First-principles data

PBE run on BiSb3Te6, isolated sheet finished: lattice constant a = 4.328 Å, lattice parameter b = 7.503 Å, vertical distance between the top and bottom atoms = 7.472 Å
rev-vdW-DF2 run on MnHgSeTe in P3m1 (remark: not the ground state) finished: D(E) averaged from about 0.2 eV below to about 0.2 eV above EF = 0.283 states/eV per atom, ⟨vF⟩ = 2.143 10⁵ m/s, spin polarization around the Fermi energy = -44.27 %, maximum local spin moment = 4.161 Bohr magnetons
PBE run on Pb2SnTiO6 in I4/m finished: lattice constant a = 5.691 Å, unit cell dimension c = 8.164 Å, mass density = 8.503 g/cm^3, avg. NN distance rNN = 2.131 Å, separation of the closest pair of atoms = 1.984 Å
LDA run on ZrS2, neutral Zr vacancy in a sheet, 36-atom cell (remark: doubtful) finished: net magnetic moment of the simulation cell (spin only) = 0.500 Bohr magnetons, maximum local spin moment = 0.045 Bohr magnetons